Calculated properties

the surface reaction HI_ad → H_ad + I_ad on Mo(110) in the presence of 10.7 preadsorbed F per nm² (supercell area of 1.12 nm²) was studied in RPBE//rev-vdW-DF2 (remark: the layer rearranges into a higher form than its reference, and a lower one may exist; the layer has a lower arrangement that the search missed; the saddle is mainly another motion than the bond's breaking; the top lies below the separated reactants or products), where its E$_{a}$,rev (from separately adsorbed products) equals 2.04 eV.
an unsaturated Ga bond with As_2O back-bonds near the interface of Al$_{2}$O$_{3}$ on cation-terminated In$_{0.5}$Ga$_{0.5}$As(001) (0.5 Å into the In0.5Ga0.5As from interface 1, the upper cation-terminated (001) face of In0.5Ga0.5As against Al2O3, total charge 0, reaction: Ga-H + H′2 → Ga-H′ + HH′) was studied in RPBE + transition-state theory with a kT/h prefactor (remark: one path at one site in one model; not checked against measurements), where its order of magnitude, log10(k/s⁻¹), of the forward rate with zero-point vibrational energy correction at 125 °C equals -2.1, its order of magnitude, log10(k/s⁻¹), of the forward rate with zero-point vibrational energy correction at 400 °C equals 4.3, its log10 of the backward rate constant in s⁻¹, including ZPE correction, at 125 °C equals -2.9 and its log10 of the backward rate constant in s⁻¹, including ZPE correction, at 400 °C equals 3.8.
Ir at the Ga position in GaAs (gallium arsenide) (charge-state-specific ground-state geometry) was studied in r²SCAN (remark: the spin is unsure), where its triply degenerate eigenvalue of the elastic dipole tensor (q = -1, E$_{F}$ = E$_{v}$, > 0 for dilatation of the crystal) equals -0.3 eV.
the gas-phase formation of SiH2INHN(CH3)2 and HI from SiH2I2 and (CH3)2NNH2 by protonolysis was studied in ωB97X-D3(BJ), where its change in entropy from reactants to products at 298 K and 1 bar equals -22.5 J/(mol K) and its ZPE correction to ΔH$_{rxn}$ equals -13.7 kJ/mol.
Within HSE, a complex of Si at the Hf position and an O vacancy in HfO$_{2}$ (hafnium oxide) [Pca2$_{1}$, No. 29] (charge -1, spin 1/2, on the O site with 3 Hf at a mean 2.10 Å, about C1 symmetry, nucleus: O with 3 Hf at 2.05 to 2.11 Å, 3.01 Å from the atom with the most spin) (remark: the electron may be partly the host's own) is found to have an isotropic hyperfine interaction with the oxygen-17 nucleus of -10.7 MHz, an electron–nuclear dipolar coupling constant T for ¹⁷O (A∥ = A$_{iso}$ + 2T) of -1.49 MHz, a C$_{Q}$(¹⁷O) of 1.69 MHz, a η of 0.63, a net unpaired spin inside the atomic Voronoi polyhedron of 0.022 electrons and a s-orbital spin population in the atom's PAW sphere of 0.001 electrons.
Within HSE, Cr on Hf's site in HfZrO4 [Pc] (polar orthorhombic phase, Hf and Zr in alternate (001) planes, charge -2, spin 2, about C1 symmetry, nucleus: Hf with 7 O at 2.04 to 2.29 Å, 3.69 Å from the atom with the most spin) (remark: hardly checked against measurements for such a metal; the isotropic part lacks core polarization) is found to have a ¹⁷⁷Hf HFC principal value A$_{ii}$ (lowest in magnitude) of 0.74 MHz, an intermediate-magnitude principal value of the ¹⁷⁷Hf hyperfine tensor of 0.84 MHz and a principal component of A(¹⁷⁷Hf) with the largest absolute value of 1.03 MHz.
Within r2SCAN+rVV10, the etch step (*Si)GeF3 + HF(g) → *SiH + GeF4(g) (HF breaking the last Ge-Si back bond; once the site has reacted with 2 F2) on Si$_{0.5}$Ge$_{0.5}$(100)-(2×1):F (one F per dimer atom) (at the Ge that starts bonded to F at 1.70, F at 1.76, F at 1.76, F at 2.27 and Si at 2.37 Å, whose 2.37 Å bond breaks, 1.22 nm² cell) (remark: its k-points omit Γ, so the gap may be too wide; one random arrangement of the alloy) is found to have an E$_{HOMO}$ (slab, before reaction, vs. vacuum) of -7.29 eV and an E$_{LUMO}$ (slab, before reaction, vs. vacuum) of -5.63 eV.
Within harmonic transition-state theory on r2SCAN+rVV10//rev-vdW-DF2, cleavage of hydrogen from surface-bound AlH$_{2}$(CH$_{2}$CHCH$_{2}$), with AlH(CH$_{2}$CHCH$_{2}$) and H both staying adsorbed, on Ni$_{2}$Al$_{3}$(10$\bar{1}$1) terminated by aluminum (remark: the same calculation in rev-vdW-DF2 missed its lab check on barriers; the barrier may be too low, as DFT didn't follow the whole path) is found to have a base-10 logarithm of the forward reaction rate constant in s⁻¹ at 200 °C of 6.7, a base-10 logarithm of the forward reaction rate constant in s⁻¹ at 300 °C of 7.9, a base-10 logarithm of the forward reaction rate constant in s⁻¹ at 400 °C of 8.8, a log10(k$_{rev}$/s⁻¹) at 300 °C, per site at unit coverages of 5.4 and a log10 of the reaction probability per incident gas molecule at 300 °C of 0.0.
Sb on Pd's site in Pd2Si [P-62m] (the lowest of the inequivalent sites) was studied in r²SCAN, where its net Bader charge of antimony equals 0.46 e, its atomic magnetic moment of antimony equals 0 μ_B, its defect relaxation volume equals 16.4 Å^3, its closest Sb-Pd contact equals 2.60 Å and its closest Sb-Si contact equals 2.94 Å.
Within r2SCAN molecular dynamics, one impact of a neutral 25 eV Ar atom on reconstructed bare β-Si$_{3}$N$_{4}$(0001) (perpendicular incidence, impact site 0.1 Å from the centre of the largest hollow among the top atoms, path missing N (1.7 Å below the top) by 0.24 Å and Si (1.9 Å below the top) by 1.54 Å, slab temperature 0 K, depth origin at the host's highest atom, increasing downward) (remark: one trajectory, not a mean) is found to have a rise in potential energy 1.2 fs into the simulation of -0.02 eV, a rise in potential energy 7.1 fs into the simulation of 0.29 eV, a rise in potential energy 13.1 fs into the simulation of 2.56 eV, a rise in potential energy 20 fs into the simulation of 9.50 eV, a rise in potential energy 21.6 fs into the simulation of 10.21 eV and a rise in potential energy 34.4 fs into the simulation of 16.42 eV.
Within optB88-vdW//rev-vdW-DF2, the reaction Ru(chd)(CO)3* → Ru(cyclo[CH2CHCHCHCHCH])(CO)3* + H* on Al-terminated RuAl(100) precovered with 6.2 CH3 per nm² (1.61 nm² cell, chd: 1,3-cyclohexadiene) (remark: the same calculation in rev-vdW-DF2 missed its lab check on clean surfaces' barriers; the barrier may be too high, as the path starts above the reactants' lowest state; it binds differently on the clean surface) is found to have a ΔΔE_TS (covered − clean, each vs. gas phase) of 2.24 eV.
Within LAK on r2SCAN geometries, an O atom (bonded to 4 Zn; 3.78 Å from the defect) at an O vacancy with one H 4.1 Å away (charge -1; as H on metal; the missing O was bonded to 1 In and 3 Zn; the metals nearest to the vacant site are In at 1.4 Å, Zn at 1.8 Å, Zn at 2.1 Å, Zn at 2.7 Å and Zn at 3.3 Å) in amorphous indium zinc oxide with an atomic In:Zn ratio of 1:3 (remark: such values missed their lab check; a learned potential made the glass; it may ionize in a larger cell; metals trap two of the electrons, and in HSE06 such forms are almost never as stable as charge +1) is found to have an electric quadrupole coupling constant C_Q of the O-17 nucleus of 3.16 MHz.
Within TASK on r2SCAN geometries, 4H-SiC:V (P63mc, 1.56% of Si sites, [V] = 7.6×10²⁰ cm⁻³) (periodically repeated neutral dopants, k site coordinated by 4 C, r2SCAN lattice constants of the pristine host, site symmetry m, no SOC) (remark: not checked against measurements; another form is close in energy, and other methods may prefer it) is found to have a doping-induced shift of the lowest sublevel of the split conduction band edge (majority spin) of -0.275 eV, a spectral weight of the lowest sublevel of the split conduction band edge (majority spin) of 11 %, a 2nd-lowest majority-spin CBM sublevel shift (doped minus undoped) of -0.234 eV, a w$_{2}$ of the split conduction band minimum (majority spin) of 13 %, a doping shift of the third-lowest level of the split conduction-band edge in the majority-spin channel of -0.089 eV and a percentage spectral weight of the third-lowest split CBM level, majority-spin channel of 25 %.
Within HSE06-D3(BJ)//r2SCAN+rVV10, the reaction Si-H* + AlH3(NMe3) → Si-AlH2(NMe3)* + H2 (ligand exchange on a hydrogen-ended surface) on Si(100)-(2×1), with one H on each dimer atom (1.18 nm² cell) (remark: not checked against measurements; includes a rearrangement after desorption) is found to have a desorption energy of the gas-phase product of -0.06 eV.
a free-standing (-111) film of 6 cation layers cut from monoclinic (P21/c) ZrO2 (2×1 cell, bare, doped with 2 Al for Zr and 1 O vacancy per 89 Å² cell, dopants in the second cation layer) was studied in one-shot HSE06 on r2SCAN+rVV10 orbitals and geometries (remark: the same calculation in r2SCAN+rVV10 missed its lab check), where its segregation energy E$_{seg}$ relative to the slab centre (negative = favourable) equals -0.195 eV per Al.
Within r2SCAN-D4/SMD//B3LYP-D4, the Si–O bond-breaking reaction of H$_{3}$PO$_{4}$ with the aluminum silicate cluster Si(OH)$_{3}$-OAl(OH)$_{2}$(H$_{2}$O) in water (3 added explicit waters, c(etchant) = 1 mol/L, along the associative path) (remark: this method missed its lab check; the metal has fewer neighbors than in many solids, so may react far more easily than its film; the metal may hold too few waters; forms with a further bridge, which can be much lower, were left out) is found to have a ΔG‡ at 25 °C (maximum rise in G from the reactants or any prior minimum) of 66.2 kJ/mol and a log10 of the reaction rate per bond in 1/s from the Eyring equation at 25 °C with 1 M etchant of 1.2.
Pt at the Ge position in cristobalite-like GeSe$_{2}$ [I$\bar{4}$2d, No. 122] was studied in r2SCAN+rVV10 (remark: the spin is unsure), where its no. of unpaired electrons for defect charge -1 equals 1, its no. of unpaired electrons for defect charge -2 equals 0.0, its no. of unpaired electrons for defect charge -3 equals 1, its no. of unpaired electrons for defect charge -4 equals 0.0, its local magnetic moment on the Pt atom in charge state -1, within its PAW sphere equals 0.35 μ_B and its local magnetic moment on the Pt atom in charge state -3, within its PAW sphere equals 0.36 μ_B.
Within r2SCAN on HSE06 geometries, a complex of Ca at the Ga position and Li in an interstitial position in GaN (gallium nitride) (charge +1, spin 1/2, about Cs symmetry, nucleus: Ga with 4 N at 1.93 to 1.95 Å, 4.6 Å from the atom with the most spin, mean of 2 alike) is found to have a nuclear quadrupole coupling constant (NQCC) of gallium-69 of -5.31 MHz and a net unpaired spin inside the atomic Voronoi polyhedron of 0.004 electrons.
Within HSE06 (partly with r2SCAN force constants) + T-matrix and Boltzmann transport, Br at the As position in InAs (indium arsenide) (q = +2, defect density 1×10²⁰ cm⁻³, without phonon-carrier scattering) (remark: the same calculation in r2SCAN missed its lab check on dopants that give free carriers; the defect's scattering is probably a little low) is found to have a κ$_{lat}$ at 300 K with the defect modeled as a pure force-constant perturbation of 13.7 W/m-K.
Within HSE06 on r2SCAN geometries, cubic BN (F-43m) with Se/(Se+N) = 3.12% (2.7×10²¹ cm⁻³) (neutral dopants in a periodic supercell, undoped r2SCAN lattice parameters, without SOC) (remark: not checked against measurements) is found to have a band velocity at the Fermi surface normalized to the undoped band's (corrected for the dopant array's band folding) of 1.02, a Fermi-surface spectral weight of the unfolded band of 84 %, a Se-projected weight of the band at E$_{F}$ of 6.3 % and a projected weight of the undoped band on the atom to be replaced, at the Fermi surface of 1.3 %.
Within r2SCAN on HSE06 geometries, a complex of Al at the In position and Ga at the In position in bixbyite In$_{2}$O$_{3}$ (charge +1, spin 1/2, on the In site with 6 O at a mean 2.18 Å and the In site with 6 O at a mean 2.19 Å, about C1 symmetry, nucleus: In with 6 O at 2.12 to 2.22 Å, 2.22 Å from the atom with the most spin) is found to have a NQCC of ¹¹⁵In of -104 MHz and a net unpaired spin inside the atomic Voronoi polyhedron of -0.008 electrons.
gaseous Rh(iPr-amd) (name: (N,N'-diisopropylacetamidinato)rhodium) was studied in G0W0@ωB97X-D3(BJ)//ωB97X-D3(BJ) (remark: not checked against measurements; a ground state's spin is unsure; spin-contaminated), where its BE of occupied level 1 (levels counted from the highest, degeneracies grouped) equals 6.4 eV, its BE of occupied level 2 (levels counted from the highest, degeneracies grouped) equals 6.5 eV, its BE of occupied level 3 (levels counted from the highest, degeneracies grouped) equals 6.8 eV, its BE of occupied level 4 (levels counted from the highest, degeneracies grouped) equals 7.8 eV, its BE of occupied level 5 (levels counted from the highest, degeneracies grouped) equals 7.9 eV and its BE of occupied level 6 (levels counted from the highest, degeneracies grouped) equals 8.3 eV.
Within HSE06 on r2SCAN geometries, a Zn atom (bonded to 4 O; 3.11 Å from the defect) at an O vacancy (charge 0; the missing O was bonded to 2 In and 1 Ga; nearest metals In at 1.3 Å, In at 1.9 Å, Ga at 2.6 Å, Zn at 3.1 Å and In at 3.9 Å) in a-In–Ga–Zn–O with cation ratio In:Ga:Zn = 4:1:1 (remark: such values missed their lab check; a learned potential made the glass) is found to have a zinc-67 quadrupolar coupling C_Q of -30.4 MHz.
The reaction Hf-N + HCl → Hf-Cl + H-N of one molecule with one Hf-N bond in amorphous-phase Hf$_{2}$Si$_{2}$O$_{5}$N$_{2}$ (attack on Hf bonded to 3 O and 2 N, at one 2.12 Å bond chosen for a low-energy TS, the leaving N linked to 1 Si and 2 Hf with angles of 99° and 135° to that bond) was studied in rev-vdW-DF2 on r2SCAN+rVV10 geometries (remark: not checked against measurements; a learned potential made the glass; the search is unsure in glasses with a metal), where its initial-state energy (molecule next to the bond) referenced to the free gas and the bare glass equals 0.39 eV.